DFT results

formula	system	method	remark	electron-impact ionization rate constant (Maxwellian EEDF, T_e = 2 eV) [m³/s]	electron-impact ionization rate constant (Maxwellian EEDF, T_e = 3 eV) [m³/s]	electron-impact ionization rate constant (Maxwellian EEDF, T_e = 5 eV) [m³/s]	electron-impact ionization rate constant (Maxwellian EEDF, T_e = 10 eV) [m³/s]
gaseous CH2=C=CH2	name: allene	binary-encounter-Bethe (BEB) theory on Hartree-Fock orbitals with an ωB97M-V threshold	not checked against measurements	2.4e-16	1.8e-15	1e-14	5.1e-14
gaseous BH(NEtMe)	name: (ethylmethylamido)hydridoboron	binary-encounter-Bethe (BEB) theory on Hartree-Fock orbitals with an ωB97M-V threshold	not checked against measurements	5.4e-16	3.1e-15	1.7e-14	8.5e-14
gaseous CS2	name: carbon disulfide	binary-encounter-Bethe (BEB) theory on Hartree-Fock orbitals with an ωB97M-V threshold	not checked against measurements	3.2e-16	2.4e-15	1.4e-14	6.6e-14
gaseous AlCl2(NH2)	name: amidodichloroaluminium	binary-encounter-Bethe (BEB) theory on Hartree-Fock orbitals with an ωB97M-V threshold	not checked against measurements	1.8e-16	1.8e-15	1.3e-14	7.5e-14
gaseous Mg(OH)(OiPr)	name: hydroxo(isopropoxo)magnesium	binary-encounter-Bethe (BEB) theory on Hartree-Fock orbitals with an ωB97M-V threshold	not checked against measurements	3.5e-16	2.7e-15	1.8e-14	9.4e-14
gaseous SiH(NMe2)2	name: bis(dimethylamido)hydridosilicon	binary-encounter-Bethe (BEB) theory on Hartree-Fock orbitals with an ωB97M-V threshold	not checked against measurements	9.8e-16	5.3e-15	2.8e-14	1.3e-13
gaseous Sr(OH)	name: hydroxostrontium	binary-encounter-Bethe (BEB) theory on Hartree-Fock orbitals with an ωB97M-V threshold	not checked against measurements	5.5e-15	1.6e-14	4.4e-14	1.1e-13
gaseous Rh(thd)(CO)	name: carbonyl(2,2,6,6-tetramethyl-3,5-heptanedionato)rhodium	binary-encounter-Bethe (BEB) theory on Hartree-Fock orbitals with an ωB97M-V threshold	not checked against measurements; Hartree-Fock's electronic state may differ from DFT's	9.5e-16	6.7e-15	4.3e-14	2.3e-13